| Formula | Symmetry | Theory | Result |
|---|---|---|---|
| orthorhombic Sr2Si | - | r²SCAN | per-axis rms displacement of Sr atoms from equilibrium at 0 K 0.049 angstrom; per-axis rms displacement of Si atoms from equilibrium at 0 K 0.060 angstrom |
| SrCa2BiN | P4/mmm | r²SCAN+rVV10 | specific heat at constant volume at 298 K 0.295 J/(g K) |